Calculated properties

With r²SCAN+rVV10, we obtain for LaBiRuO5 (space group P4/nmm) a density of 6.35 g/cm³, an energy above competing phases of 266 meV/atom and a cohesive energy of 5.29 eV/atom.